Calculated properties

compound & symmetry & method & bulk elastic modulus [GPa] \\
\hline
P1 Ru1 S1 & P2_1/c & DFT (r2SCAN) & 185 \\
Sc2InC MAX phase & - & DFT (r2SCAN) & 90 \\
Mg2 S8 Sc3 V1 & R-3m & DFT (r2SCAN) & 77 \\
Pd2BiTe & P-6m2 & DFT (r2SCAN) & 102 \\
As4 K1 N3 O6 & P6/mmm & DFT (r2SCAN) & 40 \\
Ag2 Ba1 Si2 & I4/mmm & DFT (r2SCAN) & 70 \\
H7 N2 O4 P1 Zn1 & P2_1/c & r2SCAN+rVV10 & 36 \\
Ge3 La1 Ti1 & P6_3/mmc & DFT (r2SCAN) & 97 \\
Au1 Ge2 Si1 Sr2 & Fmmm & DFT (r2SCAN) & 63 \\
Zr6CO2N3 & C2/m & DFT (r2SCAN) & 230 \\
Ag1 S3 Sc1 Sr1 & P2_1/m & DFT (r2SCAN) & 58 \\
YAu4Zn2Al & R-3m & DFT (r2SCAN) & 109 \\
Ag2 Se1 & Pnma & DFT (r2SCAN) & 63 \\
Al1 Pr1 Pt1 & Pnma & DFT (r2SCAN) & 106 \\
B7 Li3 O12 & P-1 & DFT (r2SCAN) & 65 \\
Ag2 In5 Sr1 & Immm & DFT (r2SCAN) & 52 \\